DFT results

DFT-r2SCAN gives ordered Ga0.5Al0.5P in P-4m2 a mass density of 3.23 g/cm³, an energy above the convex hull of competing phases of 4 meV atom⁻¹ and a cohesive energy per atom of 3.93 eV per atom.